* hexagonal SrRu₂Ga₃ (space group P6/mmm), on the lattice of CaRu2Ga3: hybrid DFT (HSE06) density of states within about 0.2 eV of the Fermi level 0.408 states/eV per atom